According to r2SCAN+rVV10, B4N2PSb (space group Cm, monoclinic) (-3% biaxial strain in the (100) plane) has a volume per atom of 11.0 Å3/atom.
According to r2SCAN meta-GGA, Cu2Ge5SiSr2 (space group Amm2, orthorhombic) (on the lattice of Sr2Pd2SiGe5) has an electronic DOS in a window of about ±0.2 eV centered on the Fermi energy of 0.204 states/eV per atom.